Formula	Case	Functional	Harmonic wavenumber (64-site cell, one k-point) [cm-1]
Si (elemental silicon)	Sn(Si)-N(i) associate, charge 0, Cs symmetry, local vibrational mode: the 2nd highest of 3	HSE06 at r²SCAN's lattice	794